DFT results

We ran optB88-vdW on rev-vdW-DF2 geometries on an ordered monolayer of the thiol C12H23F3S (R-SH → RS* + H*, R = 12,12,12-trifluorododecyl, H* on a surface anion) on clean AlN(10-10) (4.32 × 10¹⁴ molecules/cm², 2 per cell) (remark: not checked against measurements) and found that its monolayer formation energy per molecule from the uncoated substrate and the vapor (negative values favorable) is -4.40 eV.

When a Ga atom (bonded to 4 O at 1.81 to 1.89 Å) (the 3rd highest in coupling of 3 such) in amorphous indium gallium zinc oxide with an atomic ratio of In:Ga:Zn = 2:3:1 (quenched sample no. 4, free of defects) is calculated with DFT-r2SCAN (remark: such values missed their lab check; a learned potential made the glass), the nuclear quadrupole coupling constant C_Q of ⁷¹Ga is -21.1 MHz and the electric field gradient asymmetry parameter is 0.64.

When a random distribution of F on the Ir sublattice of IrAl (Pm-3m) (defect-to-lattice-site ratio 6.1:100, corresponding to 12% of the iridium positions) is calculated with DFT-PBEsol (remark: many defects may have changed form on relaxing; not fully relaxed), the electronic density of states at the Fermi energy, N(E_F) is 0.18 states/(eV atom).

When Sb on Ge's site next to a vacancy of Ge in diamond-cubic Ge (Fd-3m) (at the measured lattice, charge 0, spin 1/2, about Cs symmetry, nucleus: Ge with 3 Ge at 2.47 to 2.57 Å, 3.64 Å from the atom with the most spin, mean of 2 alike) is calculated with DFT-HSE06 (remark: the isotropic part lacks core polarization), the ⁷³Ge A-tensor principal component with the smallest absolute value is -12.3 MHz, the ⁷³Ge principal hyperfine coupling constant of intermediate magnitude is -13.1 MHz and the largest-magnitude principal value of the ⁷³Ge hyperfine tensor is -14.0 MHz.

We ran DFT-r2SCAN on an In atom (bonded to 6 O at 2.13 to 2.41 Å) in amorphous In-Zn oxide (In:Zn = 2:1) (defect-free, quenched sample 7) (remark: such values missed their lab check, which had only other elements; a learned potential made the glass) and found that its QCC C_Q for In-115 is 135 MHz and its electric field gradient asymmetry parameter is 0.78.

We ran r²SCAN+rVV10 on the reaction O-H* + BBr3 → O-BBr2* + HBr (first ligand exchange) on hydroxylated monoclinic HfO2(-111), with 2.3 terminal OH and 2.3 bridging OH per nm² (cell area 1.31 nm²) and found that its E_HOMO − E_vac of the slab before the reaction step is -7.02 eV, its E_LUMO − E_vac of the slab before reaction is -2.18 eV, its highest occupied level of the slab relative to the vacuum level after the reaction and removal of any gaseous product is -7.02 eV and its vacuum-aligned lowest empty level of the slab after reaction and purge of any gaseous product is -2.22 eV.

We ran HSE06 ΔSCF on an O atom (bonded to 2 Al at 1.68 to 1.70 Å with an angle of 164°; 3.0 Å from the defect's centre; 4.8 Å into the amorphous Al2O3 from the interface) at an O vacancy with added 2 H (charge 0; 2.2 Å into the amorphous Al2O3 from the interface) in a stack of amorphous SiO2 with an amorphous Al2O3 overlayer (remark: atoms' shifts narrowly missed their lab check; one small model of the interface) and found that its O 1s chemical shift from the average binding energy in the bulk-like region of the amorphous Al2O3 in the absence of the defect is -1.26 eV.

When an extra Ge atom in amorphous Ru50Zr50 (relaxed from the largest voids, mean over sites) is calculated with RPBE on r²SCAN geometries (remark: not checked against measurements; a learned potential made the glass), the E_sol vs. bulk Ge is -0.99 eV and the solution energy at the saddle point of the lowest-barrier hop, relative to bulk Ge is 0.10 eV.

We ran LC-ωPBE-D3(BJ)/SMD//B3LYP-D4 on the aqueous acid hydrolysis with H3O⁺ of the Y–O bond of Y(OH)2(H2O)–OSi(OH)3 (cluster model of Y silicate) (3 additional explicit water molecules, 1 M etchant, hydrolysis) (remark: this method missed its lab check; includes the metal's uptake of water; the metal may hold too few waters; forms with a further bridge, which can be much lower, were left out) and found that its ΔG of the reactant complex vs. separated reactants (25 °C) is -93.7 kJ mol⁻¹ and its relative Gibbs energy of the post-reaction complex (25 °C, separated reactants as zero) is -78.7 kJ mol⁻¹.

When the reaction Al(CH3)3* → Al(CH3)2* + CH3* on Al-terminated Al3Ti(110) precovered with 3.6 CH3CH(CH3)O per nm² (supercell area of 1.4 nm²) is calculated with optB88-vdW//rev-vdW-DF2 (remark: the same calculation in rev-vdW-DF2 missed its lab check on clean surfaces' barriers; the saddle has no imaginary mode on a rigid slab; the layer rearranges into a higher form than its reference, and a lower one may exist), the E_TS relative to the gas-phase reactant is 0.08 eV.

When a Zn atom (bonded to 5 O; to 4 O without the defect; 3.82 Å from the defect) at interstitial H (charge -1; as H on metal; nearest metals Ga at 1.6 Å, Zn at 1.7 Å, Zn at 2.8 Å, Ga at 3.1 Å and Zn at 3.4 Å) in amorphous Ga-Zn oxide (Ga:Zn = 1:2) is calculated with HSE06 on r²SCAN geometries (remark: such values missed their lab check; a learned potential made the glass; usually not the lowest form at this charge; includes a lasting rearrangement of the glass), the electric quadrupole interaction constant C_Q(⁶⁷Zn) is 18.3 MHz.

When a single Ni atom adsorbed on monolayer 1T-PtS2 is calculated with rev-vdW-DF2 (remark: the same calculation in r2SCAN+rVV10 missed its lab check on metal adatoms; the program warned about an electronic state), the adsorption energy referenced to the isolated gas-phase atom (negative if bound) is -3.171 eV.